Computed values

We ran PBEsol on Mg4IrCu [#123] and found that its stiffness matrix element C33 is 68.00 GPa, its stiffness matrix element C44 is 67.61 GPa, its isotropic Poisson ratio (VRH) is 0.233, its longitudinal sound velocity vl (polycrystalline) is 4.722 km s⁻¹, its transverse wave speed cT in a polycrystalline solid is 2.785 km s⁻¹ and its Debye temperature ΘD from the average sound velocity is 358.4 K. When the (010) surface of AuNi3Sn3 [Cm] (6.0 Å film) is calculated with PBEsol, the electron work function is 4.60 eV. We ran HSE06 on the AuAl (100) surface [#62] (film 9.3 angstroms in thickness) (remark: doubtful) and found that its average DOS within approximately ±0.2 eV of the Fermi level is 0.356 states/eV per atom. When the Sc3CAs (100) surface [#63] (film 7.1 angstroms in thickness) is calculated with vdW-DF2, the calculated VBM–CBM gap is 0.00 eV. When the (010) surface of Zr8N2O [C2/m] (3.8 Å film) is calculated with HSE06 (remark: doubtful: it includes the strain energy of another functional's geometry), the surface energy γ is 2.18 J/m^2. When Ti5Ta [#10] is calculated with r2SCAN, the atomic volume is 17.5 Å³/atom. When N at the O position in Ba3SiO [#62] (substituted fraction x = 1/8) is calculated with HSE06 (remark: doubtful: it includes the strain energy of another functional's geometry), the substitutional energy is 4.58 eV. We ran HSE12s on the FeIr2 (100) surface [#12] (film 4.7 angstroms in thickness) (remark: not the ground state; doubtful: it includes the strain energy of another functional's geometry) and found that its surface energy γ is 2.88 J/m^2. When the (110) surface of VMo8 [I4/mmm] (13.2 Å film) is calculated with TM, the calculated VBM–CBM gap is 0.00 eV. We ran PET-OMat-S (machine-learned potential) on the Ni2Cu13 (001) surface [#2] (film 13.9 angstroms in thickness) and found that its surface energy γ is 2.05 J/m^2. We ran r2SCAN on the RbK5P2 (11-20) surface [#156] (film 11.3 angstroms in thickness) and found that its surface energy γ is 0.27 J/m^2. When Zn2InMg [#2] is calculated with LDA, the average DOS within approximately ±0.4 eV of the Fermi level is 0.322 states/eV per atom. When the neutral Zr vacancy in Hf2ZrC3 [#164] (supercell size: 36 atoms, reference: pure elements) is calculated with PBEsol, the defect formation energy is 9.75 eV. When Bi at the Sn position in Ag2FeSnS4 [#42] (substituted fraction x = 1/4) is calculated with PBEsol, the substitutional energy is 0.59 eV. We ran r2SCAN+rVV10 on Ni at the Cu position in spinel GeCu2O4 (substituted fraction x = 1/8) (remark: not the ground state) and found that its total magnetization of the cell is 9 μ_B and its maximum local spin moment is 1.682 μ_B. We ran r2SCAN+D3(BJ) on the CsTeSe3 (001) surface [#14] (film 6.5 angstroms in thickness) and found that its electron affinity (EA) is 3.34 eV. We ran HSE06 on the Ta3Ga2N (001) surface [#213] (film 5.2 angstroms in thickness) and found that its electron work function is 3.74 eV. We ran LDA on Co2InSn2Pb [#65] and found that its average DOS within approximately ±0.4 eV of the Fermi level is 0.786 states/eV per atom. We ran HSE06+D3(BJ) on Cd at the Ag position in AgCN4H4 [#2] (substituted fraction x = 1/4) and found that its calculated largest gap near EF is 2.042 eV, its calculated E_gap (HOMO-LUMO) is 0.930 eV, its total magnetization of the cell is 1 μ_B and its maximum local spin moment is 0.230 μ_B. We ran HSE06 on the neutral Cd vacancy (site 2 of 2) in CdZnS2 [#25] (supercell size: 24 atoms) (remark: doubtful: the moment doesn't fit the electron count, so bands are partly filled on this k-mesh) and found that its calculated largest gap near EF is 1.817 eV, its calculated E_gap (HOMO-LUMO) is 0.000 eV, its total magnetization of the cell is 1.5 μ_B and its maximum local spin moment is 0.416 μ_B. When MnCr3Ga2 [Amm2] is calculated with TPSS (remark: doubtful: it includes the strain energy of another functional's geometry), the E_form is -0.09 eV atom⁻¹. We ran PBEsol on the monoclinic TbHO2 (010) surface (film 3.6 angstroms in thickness) and found that its magnetic moment is 1.50 Bohr magnetons per atom. We ran HISS+SOC on InGa4NAs4 [#8] and found that its calculated VBM–CBM gap is 0.49 eV. When CaMgVO4F [C2/c] is calculated with HSE06, the a is 6.779 Å, the lattice parameter b is 8.967 Å and the lattice constant c is 7.159 Å.